Calculated properties

compound & case & method & remark & result \\
\hline
clean Mo(110) & H2O adsorbed on a full inhibitor layer of butanal (bound by butanal → C4H7O* + ½ H2; 5.9 per nm²), surface cell area 1.54 nm² & r2SCAN+rVV10 & the reference surface relaxed to a lower form & closest H···O contact, H of the molecule to O of the surface 2.25 Å; net charge of the adsorbed molecule by Bader charge analysis -0.02 e \\
non-crystalline SiO₂ with 4.1 surface OH groups per square nanometer & bis(acetylacetonato)dicarbonylruthenium adsorbed on a full inhibitor layer of bis(dimethylamino)dimethylsilane (bound by SiMe2(NMe2)2 + H* → SiC4H12N* + C2H7N; 2.1 per nm²), surface cell area 1.45 nm² & r2SCAN+rVV10 & one patch of a glass that a learned potential made; the slab has a lower form & closest H···O contact, H of the molecule to O of the surface 2.44 Å; z-position of the precursor Ru relative to the top heavy atom of the undisturbed layer 3.0 Å; net charge of the adsorbed molecule by Bader charge analysis -0.01 e \\